1. bare (0001) face of ruthenium, reaction Al(iBu)3 → C12H26Al* + H* (by C-H scission; Al(iBu)3 = triisobutylaluminium), lateral cell area: 1.57 nm²: RPBE//r2SCAN+rVV10 (remark: r2SCAN+rVV10 missed its lab check on barriers; a lower path may exist) activation energy from the adsorbed state 0.59 eV, ETS relative to the separated reactants 0.86 eV
2. monoclinic P21/c ZrO2 co-doped with La (3.12%) and Ta (3.12%) on the cation sublattice, fully relaxed, single Zr30LaTaO64 SQS: HSE (remark: not checked against measurements) computed energy gap (counting any defect levels) 5.16 eV
3. surface reaction AlH3Cl_ads + Cu_ads → AlH2Cl_ads + CuH_ads on Al-terminated θ-CuAl2(001): rev-vdW-DF2 (remark: the saddle has no imaginary mode on a rigid slab) Al–H distance in the transition state, breaking bond 1.79 Å, forming H-Cu bond distance at the TS 2.43 Å, net charge on the adsorbate at the saddle point (Bader partitioning) -1.80 e, zero-point energy contribution to the forward activation barrier -0.02 eV
4. amorphous In-Ga-Zn oxide (In:Ga:Zn = 1:3:6), O atom (neighbours Ga at 1.88 Å (which has 4 O), Zn at 1.93 Å (4 O), Zn at 1.96 Å (4 O)), defect-free, quenched sample 3, 1 eV broadening, energy scale calibrated to ZnO's measured peak: r2SCAN with half a core hole (remark: not checked against measurements; a learned potential made the glass) cross-section at the top of the only O K-edge NEXAFS peak 1.50 Mb
5. bare amorphous HfO2, etch step *HfBr2 + HBr(g) → *HfBr2-Br + H (on 1 O) (HBr splitting its H-Br bond; once the site has reacted with 2 HBr), 1.19 nm² cell: HSE06-D3(BJ)//r2SCAN+rVV10 (remark: not checked against measurements; one patch of a glass that a learned potential made) adsorption energy E_ads prior to reaction, with negative values for exothermic adsorption -0.56 eV
6. a-Al2O3 (7.2 OH/nm²), reaction C3H9OSi* + H* → C3H10OSi at a full inhibitor layer of (dimethylamino)trimethylsilane (bound by SiMe3(NMe2) + H* → SiC3H9* + C2H7N; 2.7 per nm²), lateral cell area: 1.11 nm²: transition-state theory on rev-vdW-DF2//r2SCAN+rVV10 (remark: r2SCAN+rVV10 missed its lab check on layers' densities and losses; one patch of a glass that a learned potential made; the slab has a lower form) log₁₀ of the net reaction rate per surface site (s⁻¹) at 150 °C, side reactions ignored 1.3, log₁₀ of the net reaction rate per surface site (s⁻¹) at 250 °C, side reactions ignored 4.7, log₁₀ of the net reaction rate per surface site (s⁻¹) at 350 °C, side reactions ignored 7.0, log₁₀ of the net reaction rate per surface site (s⁻¹) at 450 °C, side reactions ignored 8.6
7. 3-hexyne adsorbed on hydroxylated anatase TiO2(001), with 4.7 terminal OH per nm², intact molecule, surface coverage 0.78 nm^-2: r2SCAN+rVV10 (remark: not checked against measurements; the real surface's reconstruction is left out) adsorption energy (negative if bound) -0.74 eV
8. the aqueous cleavage of the Si-N bond of Si(NHSiH3)F2-NHSiH3 (a cluster model of silicon nitride) by HF with H3O⁺, 3 further explicit waters, etchant at 1 mol/L, its parts already together, associative path: r2SCAN-D4/SMD//B3LYP-D4 (remark: this method missed its lab check; in ωB97M-V/SMD it lies below a neighboring minimum, so is no barrier from that side) ΔG‡(TS2, H transfer) measured from the separated reactants at 25 °C 20.5 kJ mol⁻¹, Gibbs energy change from the isolated reactants to the fourth transition state (silicon–oxygen bond formation) at 25 °C -11.1 kJ mol⁻¹
9. amorphous-phase InGaZnO4, Ga atom (bonded to 4 O; 3.44 Å from the defect) at an O vacancy holding one H (charge +1; as H on metal; the missing O was bonded to 3 In and 1 Zn; nearest metals Zn at 1.9 Å, In at 2.0 Å, In at 2.4 Å, In at 2.4 Å and Ga at 3.5 Å): LAK on r2SCAN geometries (remark: such values missed their lab check; a learned potential made the glass) ⁷¹Ga QCC (C_Q) 11.9 MHz
10. α-quartz silicon dioxide, B-Na pair (B_{Si}–Na_{i}), charge +1, C1 symmetry, local vibrational mode: the 2nd highest of 4: RPBE at r2SCAN's lattice (remark: its lab check passed, but had no case like this; may lie within the host's longitudinal optical band) harmonic frequency 1256 1/cm
11. zincite (zinc(II) oxide), C in an interstitial position, at the lowest point of the migration energy curve: GGA-PBEsol (remark: a rival form or path lies close; not checked against measurements) lowest eigenvalue of the elastic dipole tensor in charge state +4, with the Fermi level at the VBM (positive for lattice expansion) 33.6 eV, intermediate principal value of the elastic dipole tensor (positive = expansive) for charge state +4, Fermi level at the VBM 36.6 eV, highest elastic dipole principal value for the defect with charge +4, Fermi level at the top of the valence band (expansion positive) 36.6 eV
12. gas-phase ion-pair formation e⁻ + n-C3F7I → CF3CFCF2I⁺ (rearranged) + F⁻ + e⁻, parent molecule: heptafluoro-1-iodopropane: B2GP-PLYP-D3(BJ)//ωB97X-D3(BJ) (remark: not checked against measurements) thermodynamic threshold (T = 0 K) 9.79 eV
13. 2-atom tungsten nucleus on the surface of monolayer MoTe2, non-reacted adsorption configuration: HSE06+D3(BJ)//r2SCAN+rVV10 (remark: the same calculation in r2SCAN+rVV10 missed its lab check; rests on an intact structure that is metastable against reacting with the surface) energy of the heaped or upright form less the flat-lying form 0.15 eV
14. H2O2 adsorbate on a substrate-free MoS2 monolayer, intact molecule, surface coverage 0.72 nm^-2: HSE06-D3//r2SCAN+rVV10 (remark: not checked against measurements) adsorption energy (negative if bound) -0.23 eV
15. anatase TiO2 supercell of 8 formula units with 2 Ta substituting for Ti and 2 N for O, most favorable arrangement found, P2221 symmetry, no external stress, a ≤ b in the ideal anatase frame: GGA-PBEsol (remark: the same calculation in PBEsol on the r2SCAN+rVV10 structure missed its lab check) electronic dielectric constant along a 7.13, high-frequency dielectric constant along b 7.13, ε∞ along c 6.66
16. trimethylgallium molecule adsorbed on the bare (10-10) surface of AlN, coverage 1.08 per nm², reacted: split into GaCH3 (on Al and N) and 2 × CH3 (on Al), 2 Ga-C bonds opened: r2SCAN+rVV10 (remark: not checked against measurements; other products may be lower) E_ads for reactive adsorption from the gas phase (negative if exothermic) -2.61 eV
17. wurtzite AlN with Ga on 12.5% of the cation sites and Lu on 12.5% of the cation sites, stress-free, one quasi-random Al36Ga6Lu6N48 cell: HSE (remark: the same calculation in r2SCAN+rVV10 missed its lab check) high-frequency relative permittivity ε∞ perpendicular to c 4.53, ε∞,∥ 4.69
18. amorphous oxide with a metal composition of In:Ga:Zn = 1:1:2, O atom (bonded to 1 In and 2 Ga; 3.69 Å from the defect) at interstitial H (charge -1; as a hydroxyl; nearest metals Ga at 2.4 Å, In at 2.6 Å, Zn at 2.9 Å, Ga at 3.1 Å and Ga at 3.3 Å): r²SCAN (remark: not checked against measurements; a learned potential made the glass; metals trap two of the electrons, and in HSE06 such forms are almost never as stable as charge +1; includes a lasting rearrangement of the glass; without the cell's charged background, about 0.2 eV higher per unit of positive charge; with the core hole its sign may differ) O 1s binding energy shift without final-state effects, relative to the O average in the defect-free film 0.14 eV, initial-state oxygen 1s core-electron binding energy minus that of the same atom without the defect -0.02 eV
19. amorphous oxide with a metal composition of In:Ga:Zn = 4:2:3, In atom (with a share of the trapped electrons; neighbours O at 2.13, 2.23, 2.25 and 2.27 Å; nearest metal Zn at 2.78 Å; 1.54 Å from the defect) at an O vacancy holding one H (charge -1; as H on metal; the missing O was bonded to 2 In and 2 Ga; nearest metals In at 1.5 Å, Zn at 1.7 Å, In at 2.3 Å, Ga at 2.8 Å and Ga at 3.7 Å): LAK ΔSCF on r2SCAN geometries (remark: not checked against measurements; a learned potential made the glass; metals trap two of the electrons, and in HSE06 such forms are almost never as stable as charge +1; without the cell's charged background, about 0.2 eV higher per unit of positive charge) indium 3d core-level binding energy minus its mean value in the film without defects 0.06 eV
20. Ge (Fd-3m) with B on 1.85% of the Ge sites (8.1×10²⁰ cm⁻³), periodic array of neutral dopants, at the undoped r2SCAN lattice, no spin-orbit coupling, conduction band edge taken at L: LAK on r2SCAN geometries (remark: not checked against measurements) position of the Γ conduction-band minimum relative to Ec before doping 0.032 eV, Δ(EΓ − Ec) of the Γ conduction valley on doping -0.014 eV, energy of the Δ valley (0.81 of the way from Γ to X) above the conduction band minimum in the undoped host 0.300 eV, doping-induced change in the Δ-valley energy (k = 0.81 ΓX) relative to the conduction band edge 0.011 eV
21. diamond cubic Si (space group Fd-3m), interstitial Ta, in its lowest form at each charge: HSE (remark: the spin is unsure) thermodynamic transition level ε(+2/+1) relative to the valence band maximum at a hydrostatic volumetric strain of -1.5% 0.242 eV, thermodynamic transition level ε(+2/+1) relative to the valence band maximum at a hydrostatic volumetric strain of +1.5% 0.288 eV, charge transition level ε(+2/+1) relative to the VBM at -2% biaxial strain in the (001) plane, most favorable defect orientation 0.108 eV, charge transition level ε(+2/+1) relative to the VBM at +2% biaxial strain in the (001) plane, most favorable defect orientation 0.113 eV, (+2/+1) charge transition level above the VBM at -1% strain under uniaxial stress along [110], most favorable defect orientation 0.180 eV, (+2/+1) charge transition level above the VBM at +1% strain under uniaxial stress along [110], most favorable defect orientation 0.231 eV
22. HfSiO4 (space group I41/amd), P on Si's site, net spin 1 μB at charge 0 and 0 μB at charge -1: DD-r2SCAN (remark: one charge is never the lowest (negative U); it has rearranged away from the named sites; such values missed their lab check) relaxation energy in charge state 0, from the equilibrium geometry of charge state -1 3.18 eV, relaxation energy in charge state -1, from the equilibrium geometry of charge state 0 2.51 eV
23. magnesium on the Ru sublattice at the Σ3 (112)[1-10] symmetric tilt grain boundary in RuAl with the CsCl structure, number of solute atoms per unit GB area = 1.15 nm⁻²: r²SCAN smallest distance between an magnesium atom and any ruthenium atom 2.59 Å, smallest distance between an magnesium atom and any aluminum atom 2.65 Å, q_Bader(Mg solute) 1.58 e, GB expansion along the plane normal, referenced to the clean GB 0.03 Å
24. aqueous reaction HOOCCOOH + Zn(OH)(OIn(OH)2(H2O))(H2O)2 → Zn(OH)(OC(O)(C(O)(OH)))(H2O)2 + In(OH)3(H2O), 1 molar in pure water, molecules treated as undissociated, explicit solvent omitted: DLPNO-CCSD(T)/CBS//B3LYP-D4 plus ωB97M-V/SMD solvation (remark: checked against only a few measurements) ΔrG(25 °C) -10.7 kJ mol⁻¹
25. third transition state in the aqueous cleavage of the Si-O bond of Si(OH)-O at a corner of the cube Si8O12, whose other corners bear H (a cluster model of SiO2) by HF with H3O⁺, 3 further explicit waters, etchant at 1 mol/L, its parts already together, associative path; at this point: Si-O breaks and H transfer: B3LYP-D4/C-PCM silicon–oxygen separation along the bond to the leaving group 1.888 Å, absolute value of the imaginary frequency 589 1/cm
26. monolayer of SnSe isostructural with SnS, structure relaxed starting from a polar configuration: r²SCAN (remark: not checked against measurements) length of the armchair lattice vector 4.609 Å, zigzag lattice constant 4.158 Å, thickness d (outermost atomic plane to outermost atomic plane) 2.92 Å, armchair component of the polar cation displacement 0.443 Å, 2D in-plane polarisation 348 pC/m, cation effective charge over the full polar displacement 4.7 e
27. Mo(PF2)(PF3)2* fragmentation step giving Mo(PF3)2* + PF2* on an Mo(110) slab: RPBE//rev-vdW-DF2 activation energy from the adsorbed reactant 0.45 eV
28. gas-phase dissociative ionization e⁻ + AlEtCl2 → AlCl2 + C2H5⁺ + 2 e⁻: CCSD(T)//ωB97X-D3(BJ) (remark: not checked against measurements) thermodynamic threshold (T = 0 K) 11.45 eV
29. an extra La atom in amorphous silicon oxycarbide with 9% C and no H, mean over cells' lowest sites: r2SCAN+rVV10 on r2SCAN geometries (remark: not checked against measurements; the glass is a bond-switching model; a charge between them is left out, as it didn't stay on the guest) (+/3+) charge transition level above the VBM 1.77 eV
30. amorphous In-Ga-Zn oxide (In:Ga:Zn = 3:1:2), In atom (bonded to 6 O; 3.74 Å from the defect) at an O vacancy holding two H (charge +2; as one H on metal and a hydroxyl; the missing O was bonded to 2 In, 1 Ga and 1 Zn; nearest metals In at 2.0 Å, In at 2.2 Å, Ga at 2.2 Å, Zn at 2.9 Å and Ga at 3.4 Å): HSE06 on r2SCAN geometries (remark: such values missed their lab check, which had only other elements; a learned potential made the glass) ¹¹⁵In C_Q 264 MHz
31. the aqueous cleavage of the Si-O bond of Si(OH)F2-OSiH3 (a cluster model of SiO2) by water (helped by H3PO4), 3 further explicit waters, etchant at 1 mol/L, associative path: LC-ωPBE-D3(BJ)/SMD//B3LYP-D4 (remark: this method missed its lab check) Gibbs energy of activation at 25 °C taken as the largest increase from the reactants or any preceding minimum 59.3 kJ mol⁻¹, log10 of the Eyring rate constant per bond (s⁻¹) at 25 °C and 1 M etchant 2.4
32. gaseous CFClBr2⁻, doublet, anion of: dibromochlorofluoromethane: ωB97X-D3(BJ) Hirshfeld ρs(F) 0.04, Hirshfeld ρs(Cl) 0.08, lowest spin population on an individual bromine atom from Hirshfeld analysis 0.10, maximum Hirshfeld spin population on a single Br atom 0.33